PBEsol on HSE06 geometries gives an Os<sub>Al</sub> center in AlN (charge 0, spin 1/2, about Cs symmetry, nucleus: Al with 4 N at 1.88 to 1.91 Å, 3.25 Å from the atom with the most spin) an e²qQ/h of ²⁷Al of 3.19 MHz and a site spin magnetisation (Voronoi-cell integration) of 0.004 electrons.